Simulation summary

Compound & Symmetry & System & Method & Remark & Result \\
\hline
Si0.5Ge0.5(100)-(2×1), with one Cl on each dimer atom & - & reaction Cl* + GeH4 → H* + GeH3Cl, 1.22 nm² cell, gas at 10 Pa & transition-state theory on HSE06-D3(BJ)//r2SCAN+rVV10 & r2SCAN+rVV10 missed its lab check on sticking probabilities; one random arrangement of the alloy & Arrhenius activation energy of the reaction from the adsorbed state (250 °C) 1.31 eV; log10 of the rate constant of the reaction from the adsorbed state in s⁻¹ (250 °C) -1.6; log10 of the reverse rate constant in s⁻¹ (250 °C) 1.6; log10 of the reaction probability per collision (250 °C) -14.2 \\
single-silanol-terminated (101) surface of α-cristobalite SiO2 with a hydroxyl density of 4.9 nm⁻² & - & etch step (*CH2)(*O)2SiF + HF(g) + HF(g) → (*CH2)(*O)SiF2 + *OH + HF(g) (HF breaking the Si-O back bond, with a second HF as the proton's relay; CH2 in place of one of the site's O neighbours), cell area 1.63 nm² & transition-state theory on rev-vdW-DF2//r2SCAN+rVV10 & r2SCAN+rVV10 missed its lab check on barriers; a higher saddle may lie on the way & log10 of the rate constant of crossing the barrier in s⁻¹ (from the adsorbed state, 25 °C) -15.2; log10 of the rate constant of crossing the barrier in s⁻¹ (from the adsorbed state, 250 °C) -3.6; log10 of the rate constant of crossing the barrier in s⁻¹ (from the adsorbed state, 600 °C) 2.5 \\
lone Ru ad-atom directly on TiC(100), with no layer in between & - & - & transition-state theory on RPBE with r2SCAN+rVV10's prefactor & the same calculation in r2SCAN+rVV10 missed its lab check on barriers & rate per path of hopping in the easiest direction (25 °C) 83000 s⁻¹; rate per path of hopping in the easiest direction (100 °C) 3.1e+06 s⁻¹; rate per path of hopping in the easiest direction (250 °C) 2e+08 s⁻¹; rate per path of hopping in the easiest direction (400 °C) 2e+09 s⁻¹ \\
Si(100)-(2×1):F with one F on each dimer atom & - & etch step (*Si)SiF3 → *SiF + SiF2(g) (SiF2 leaving; once the site has reacted with 2 F2), 1.18 nm² supercell & RPBE//r2SCAN+rVV10 & not checked against measurements & reaction energy (to the adsorbed products, before desorption) 1.60 eV \\
two-atom system of uncharged N and Cs in free space & - & collision: head-on, energy: CM frame, electronic state: lowest found & scalar-relativistic CCSD(T) & not checked against measurements & distance of closest approach (at 1 eV) 1.808 Å; distance of closest approach (at 3 eV) 1.605 Å; distance of closest approach (at 10 eV) 1.381 Å; distance of closest approach (at 30 eV) 1.170 Å; distance of closest approach (at 100 eV) 0.926 Å; distance of closest approach (at 300 eV) 0.684 Å \\
polar orthorhombic (Pca21) HfO2 with In on 12.5% of the cation sites and Nb on 12.5% of the cation sites & - & stress-free, one quasi-random Hf24In4Nb4O64 cell & r2SCAN+rVV10 & not checked against measurements & Hill bulk modulus 203 GPa; Hill shear modulus 110 GPa \\
oxygen interstitial (O_i) in amorphous In-Zn oxide with In:Zn = 5:1 & - & at a site where it rests at charge 0 as a peroxide ion, with O bonded to In at 2.19 Å, In at 2.26 Å, In at 2.37 Å, and O bonded to In at 2.18 Å, Zn at 2.20 Å, In at 2.23 Å, Fermi level at the conduction band minimum, against ½O2 & DD-PBE0 & a learned potential made the glass; not checked against measurements, and a related check on crystals missed; a single hole may be bound too weakly; one site in one model; a lower form of another sort isn't counted & formation energy (charge -1) 0.27 eV \\
zinc-blende gallium monoarsenide & - & vacancy-N pair (VAs–NAs), charge 0, spin 1/2, about C1 symmetry, nucleus: Ga with 1 N at 2.07 Å and 2 As at 2.56 Å, with the most spin & r2SCAN on HSE06 geometries & this charge is never the stable one; the isotropic part lacks core polarization; in a test radical the isotropic part was over 25% off the all-electron value & isotropic ⁶⁹Ga hyperfine coupling a 2238 MHz; axial ⁶⁹Ga hyperfine coupling b (A∥ = a + 2b) 65.6 MHz \\
aqueous equilibrium [VOCl(OH)(H2O)3]⁺ + Cl⁻ + H⁺ ⇌ [VOCl2(H2O)3]⁺ + H2O & - & - & DLPNO-CCSD(T)/CBS//B3LYP-D4 plus ωB97M-V/SMD solvation with no outer waters and a literature proton hydration energy & not checked against measurements, and ωB97M-V/SMD's mean absolute error on binding constants is 8.1 log units & log10 of the equilibrium constant at 25 °C 1.0 \\
low-density a-InGaZnO4 (4.75 g/cm³) with interstitial F & - & averaged across sites, EF at the CBM, relative to half the F2 energy & r²SCAN & a learned potential made the glass; not checked against measurements & formation energy (charge -1) -3.40 eV \\
amorphous Al2O3 film surface with an areal OH density of 7.2/nm² & - & full inhibitor layer of butyl(dimethylamino)dimethylsilane (bound by SiMe2(nBu)(NMe2) + H* → SiC6H15* + C2H7N), surface cell area 1.11 nm², 2.7 molecules nm⁻² & r2SCAN+rVV10 & one patch of a glass that a learned potential made; the slab has a lower form & diameter of the widest opening once the most weakly held molecule is removed 3.7 Å; fraction of the surface covered by the molecules' van der Waals spheres 0.95; diameter of the widest opening 0.9 Å; mean height of the molecules' top atoms above the surface 5.5 Å \\
amorphous In-Zn mixed oxide with a molar In-to-Zn ratio of 1:1 & - & In atom (bonded to 5 O; 3.91 Å from the defect) at an O vacancy (charge 0; the missing O was bonded to 4 In; nearest metals In at 1.9 Å, In at 2.1 Å, In at 2.2 Å, In at 2.4 Å and Zn at 3.5 Å) & HSE06 on r2SCAN geometries & such values missed their lab check, which had only other elements; a learned potential made the glass; it may ionize in a larger cell & quadrupole coupling C_Q of ¹¹⁵In 213 MHz \\
monoclinic HfO2 & P21/c & C on O's site next to a vacancy of O, in its lowest form at each charge & HSE06 & the supercell may bias an open shell's anisotropy; its two charges lie on unlike sites or axes; not checked against measurements & transition level above the valence band top at a hydrostatic volume change of -1.5% (-1/-2) 4.862 eV; transition level above the valence band top at a hydrostatic volume change of +1.5% (-1/-2) 4.807 eV; transition level above the valence band top at -2% biaxial strain in the (001) plane (-1/-2) 4.954 eV; transition level above the valence band top at +2% biaxial strain in the (001) plane (-1/-2) 4.754 eV; transition level above the valence band top at -1% strain under uniaxial stress along [100] (-1/-2) 4.892 eV; transition level above the valence band top at +1% strain under uniaxial stress along [100] (-1/-2) 4.772 eV \\
wurtzite aluminium nitride & P63mc & Si atom occupying a N lattice site (SiN), charge 0, spin 1/2, about C1 symmetry, nucleus: N with 4 Al at 1.87 to 1.89 Å, 3.13 Å from the atom with the most spin & r2SCAN on HSE06 geometries & in a test radical the isotropic part was over 25% off the all-electron value & isotropic ¹⁴N hyperfine coupling a 5.10 MHz; axial ¹⁴N hyperfine coupling b (A∥ = a + 2b) 1.53 MHz \\
surface reaction Hacac(ads) → acac(ads) + H(ads) on Cu(111) & - & Hacac: acetylacetone (enol), acac: acetylacetonate & harmonic transition-state theory on RPBE//rev-vdW-DF2 & the reactant is unbound in this method, so this means little & log10 of the forward rate constant in s⁻¹ (200 °C) -0.7; log10 of the forward rate constant in s⁻¹ (300 °C) 1.6; log10 of the forward rate constant in s⁻¹ (400 °C) 3.3 \\
molybdenum & Im-3m & Ti_Mo-N_i pair, supercell of 108 sites, pair distance 1.89 Å, 4 shared host neighbours, N with 5 neighbouring Mo & PBEsol on rescaled r2SCAN geometries & not checked against measurements; the interaction reaches far, so further shells and periodic images may matter & binding energy (positive if they attract) 0.556 eV \\
cyclo[CCH2CH2CHCHCH2CH2CH] adsorbed on Ir(211) & - & - & RPBE//rev-vdW-DF2 & the same calculation in rev-vdW-DF2 missed its lab check & formation energy (against CH4(g) and H2(g)) 8.14 eV \\
amorphous Ga-Zn mixed oxide with a molar Ga-to-Zn ratio of 1:1 & - & Zn atom (bonded to 4 O; 3.79 Å from the defect) at an O vacancy (charge +2; the missing O was bonded to 2 Ga and 2 Zn; nearest metals Ga at 1.8 Å, Ga at 2.4 Å, Zn at 2.5 Å, Zn at 2.8 Å and Zn at 2.8 Å) & LAK on r2SCAN geometries & such values missed their lab check; a learned potential made the glass; includes a lasting rearrangement of the glass & quadrupole coupling C_Q of ⁶⁷Zn -20.5 MHz \\
atomic H adsorbed on Ru(0001) precovered with 1.9 dmpd per nm² & - & 1.59 nm² cell, dmpd: 2,4-dimethylpentadienyl & RPBE//rev-vdW-DF2 & the same calculation in rev-vdW-DF2 missed its lab check on clean surfaces; the clean surface's cell may differ in width & change in adsorption energy from the clean surface (positive if weaker) 0.16 eV \\
amorphous In-Zn oxide (In:Zn = 1:2) & - & O atom (bonded to 1 In and 3 Zn; 3.33 Å from the defect) at an O vacancy holding two H (charge +2; as one H on metal and a hydroxyl; the missing O was bonded to 2 In and 2 Zn; nearest metals Zn at 1.9 Å, In at 2.0 Å, In at 2.3 Å, Zn at 3.0 Å and Zn at 3.5 Å) & HSE06 on r2SCAN geometries & such values missed their lab check; a learned potential made the glass & quadrupole coupling C_Q of ¹⁷O 1.89 MHz \\
the gas-phase dissociation AlH(OH2) → Al(OH2) + H & - & - & ωB97M-V//ωB97X-D3(BJ) & not checked against measurements; a structure keeps a stray imaginary mode & bond dissociation energy at 0 K 3.17 eV \\
the gas-phase dissociation SiH(OEt)3⁺ → Si(OEt)3 + H⁺ & - & - & ωB97M-V//ωB97X-D3(BJ) & not checked against measurements & dissociation energy at 0 K 8.15 eV \\
the aqueous oxidation of the Ge-H bond of GeH(GeH3)2-H (a cluster model of germanium) by H2O2 with HF & - & 3 further explicit waters, etchant at 1 mol/L, its parts already together, one-step oxidation & LC-ωPBE-D3(BJ)/SMD//B3LYP-D4 & this method missed its lab check; the change with temperature is unreliable; B3LYP-D4 and ωB97M-V disagree, so the saddle may be misplaced; ωB97M-V's barriers for Ge and SiGe are far above those from measured etch rates & log10 of the Eyring rate per bond in s⁻¹ (80 °C, 1 mol/L of preassociated etchant) -12.8 \\
non-crystalline SiBCN with 8 atom % H (represented by Si28B24N54C8H10) & - & reaction B-C + NH3 → B-NH2 + H-C of one molecule with one B-C bond, one representative bond, d(B–C) = 1.62 Å, attacked B bound to 2 N + 1 C, leaving C to 3 B + 1 Si, angles to the bond at C = 104°, 113°, 133° & transition-state theory on r2SCAN+rVV10 & not checked against measurements; the glass is a bond-switching model; other bonds change too; this glass's gap and easiest reactions may be those of defects; may be several orders of magnitude too high; no tunnelling or back reaction & log10 of the rate per bond in s⁻¹ (in equilibrium with the gas at 1 bar, 25 °C) -34.1 \\
clean (100) surface of tungsten & - & one impact of a neutral 8 eV He atom, incident along the normal, on a line that passes 1.18 Å from W at the top and 1.79 Å from W at the top, slab at 0 K, at the moment of the greatest force on the projectile & RPBE on r2SCAN geometries & not checked against measurements; one trajectory, not a mean & potential energy (relative to the slab at rest and the projectile far away) 5.22 eV \\
amorphous In-Ga mixed oxide with a molar In-to-Ga ratio of 1:2 & - & Ga atom (neighbours O at 1.84, 1.93, 1.94, 1.97 and 1.99 Å; nearest metal Ga at 3.02 Å; 2.48 Å from the defect) at interstitial H (charge +1; as a hydroxyl; nearest metals Ga at 2.5 Å, Ga at 2.5 Å, Ga at 2.7 Å, Ga at 3.3 Å and Ga at 3.5 Å) & HSE06 ΔSCF on r2SCAN geometries & not checked against measurements; a learned potential made the glass; without the cell's charged background, about 0.2 eV higher per unit of positive charge & core-level Ga 2p binding-energy shift (relative to its element's mean in the defect-free film) 0.23 eV \\
W in place of one Si atom 5.0 Å below the Ni/Si-terminated NiSi(010) surface & - & axes b < a < c & rev-vdW-DF2 & - & height of W above the clean surface's top atoms -4.78 Å; displacement of W from the lattice site 0.37 Å; distance from W to the nearest Ni 2.39 Å; distance from W to the nearest Si 2.61 Å; Bader charge of W 0.70 e; largest displacement of a host atom 0.46 Å \\
amorphous In-Ga mixed oxide with a molar In-to-Ga ratio of 2:1 & - & O atom (neighbours Ga at 1.91 Å (which has 4 O), Ga at 1.95 Å (6 O), In at 2.15 Å (4 O); 2.25 Å from the defect) at an O vacancy holding one H (charge +1; as H on metal; the missing O was bonded to 2 In and 1 Ga; nearest metals Ga at 1.9 Å, In at 2.0 Å, In at 2.1 Å, Ga at 3.4 Å and In at 3.6 Å) & r²SCAN & not checked against measurements; a learned potential made the glass; without the cell's charged background, about 0.2 eV higher per unit of positive charge; with the core hole its sign may differ & initial-state O 1s binding-energy shift (relative to its element's mean in the defect-free film) 0.00 eV; initial-state O 1s binding-energy shift (relative to the same atom without the defect) 0.57 eV \\
the gas-phase dissociative ionization e⁻ + SnClBr2 → SnClBr + Br⁺ + 2 e⁻ & - & - & r2SCAN-D4//ωB97X-D3(BJ) & not checked against measurements & thermochemical threshold energy at 0 K 13.40 eV \\
gaseous TaO2 & - & name: tantalum dioxide & ωB97M-V without VV10//ωB97X-D3(BJ) & - & dipole moment 5.62 D \\
β-Si3N4(0001) (6.0 NH2/nm², 6.0 NH/nm²) & - & O atom (in C5H7O2, which has no bond to the surface; bonded to C; accepting 3 H bonds from N; one of 2 alike) of reacted acetylacetone (enol) (split into C5H7O2 (with no bond to the surface) and H (on N)), 0.67 nm⁻² coverage & r2SCAN ΔSCF on r2SCAN+rVV10 geometries & its lab check passed, but had no case like this; other products may be lower & core-level O 1s binding energy (from the vacuum level of the adsorbate-free surface, calibrated to one measured line) 534.61 eV \\
monoclinic ZrO2 & P21/c & Ge on Zr's site next to a vacancy of O, in its lowest form at each charge & HSE06 & the supercell may bias an open shell's anisotropy; not checked against measurements & change in formation energy at a hydrostatic volume change of -1.5% (charge -1, Fermi level at the valence band top) 71 meV; change in formation energy at a hydrostatic volume change of +1.5% (charge -1, Fermi level at the valence band top) -60 meV; change in formation energy at -2% biaxial strain in the (001) plane (charge -1, Fermi level at the valence band top) 121 meV; change in formation energy at +2% biaxial strain in the (001) plane (charge -1, Fermi level at the valence band top) -192 meV; change in formation energy at -1% strain under uniaxial stress along [100] (charge -1, Fermi level at the valence band top) 64 meV; change in formation energy at +1% strain under uniaxial stress along [100] (charge -1, Fermi level at the valence band top) -68 meV \\